Simulation summary

Compound, Space group, Theory, "Band-gap ZPR (fixed lattice, r2SCAN phonons) [meV]", Fixed-cell band-gap renormalisation at 300 K using r2SCAN phonons [meV]
MgAs2, "I4122, tetragonal", r2SCAN's harmonic phonons, -56, -134
dolomite-type MgSn(BO3)2, -, r2SCAN's harmonic phonons, -721, -853
post-perovskite CaSnO3, -, r2SCAN's harmonic phonons, -503, -623
ZnAlAsSe, R3m, r2SCAN's harmonic phonons, -77, -169
rock-salt SrO, -, r2SCAN's harmonic phonons, -355, -402